When LaYIr2Zn (Pmmn) (at 6 GPa) is calculated with r²SCAN, the volume is 20.1 Å³ per atom. We ran r²SCAN on Ti8C2N3 (C2/m) (at 3 GPa) and found that its volume is 11.7 Å³ per atom. We ran r²SCAN on Sr2ZrNi3Sb4 (P-4m2) and found that its volume is 22.5 Å³ per atom. We ran r²SCAN on TiZr3S6Se2 (R-3m) and found that its volume is 23.5 Å³ per atom.